Simulation summary

the TiSi2-type titanium digermanide(100) surface (5.0-Å-thick slab) was studied in BLYP (remark: doubtful: it includes the strain energy of another functional's geometry), where its specific surface energy equals 0.85 J/m².